DFT results

We ran DFT-r2SCAN on hexagonal VRe2N2 (space group P6_3/mmc) (rich: N) and found that its surface energy of the lowest termination of the easiest face at the N-rich limit is 1.48 J/m².
We ran DFT-r2SCAN on hexagonal Re2RuN (space group P-6m2) (rich: N) and found that its surface energy of the lowest termination of the easiest face at the N-rich limit is 1.08 J/m² and its work function of the lowest termination of the easiest face at the N-rich limit is 6.90 eV.
When trigonal Pt2Ti4N3 (space group P-3m1) (rich: N) is calculated with DFT-PBEsol, the surface energy of the lowest termination of the easiest face at the N-rich limit is 1.28 J/m² and the work function of the lowest termination of the easiest face at the N-rich limit is 4.54 eV.
When hexagonal Re7CN2 (space group P-6m2) (rich: N) is calculated with DFT-PBEsol, the surface energy of the lowest termination of the easiest face at the N-rich limit is 1.34 J/m² and the work function of the lowest termination of the easiest face at the N-rich limit is 6.65 eV.
When Re5CN (space group P-6m2) (rich: N) is calculated with DFT-r2SCAN, the surface energy of the lowest termination of the easiest face at the N-rich limit is 1.46 J/m².
We ran DFT-r2SCAN on TiTa5Re10N24 (space group P-1) (rich: N) and found that its surface energy of the lowest termination of the easiest face at the N-rich limit is 0.72 J/m².
We ran DFT-r2SCAN on PdReN2 (space group P63/mmc) (rich: N) and found that its surface energy of the lowest termination of the easiest face at the N-rich limit is 2.33 J/m².
When trigonal Nb7C3N6 (space group P-31m) (rich: N) is calculated with DFT-r2SCAN, the surface energy of the lowest termination of the easiest face at the N-rich limit is 1.14 J/m² and the work function of the lowest termination of the easiest face at the N-rich limit is 4.95 eV.
We ran DFT-r2SCAN on tetragonal AlTiN2 (space group P4/mmm) and found that its surface energy of the lowest termination of the easiest face at the N-rich limit is 1.22 J/m² and its work function of the lowest termination of the easiest face at the N-rich limit is 3.64 eV.
We ran DFT-PBEsol on Ta3W12MoN24 (space group P-31m) (rich: N) and found that its surface energy of the lowest termination of the easiest face at the N-rich limit is 1.93 J/m² and its work function of the lowest termination of the easiest face at the N-rich limit is 7.60 eV.
We ran DFT-r2SCAN on hexagonal Zr8B5AsN4 (space group P6_3/mmc) (rich: N) and found that its surface energy of the lowest termination of the easiest face at the N-rich limit is 1.65 J/m² and its work function of the lowest termination of the easiest face at the N-rich limit is 5.51 eV.
When trigonal Ti30WMo6N39 (space group P-31m) (rich: N) is calculated with DFT-PBEsol, the surface energy of the lowest termination of the easiest face at the N-rich limit is 1.87 J/m² and the work function of the lowest termination of the easiest face at the N-rich limit is 7.45 eV.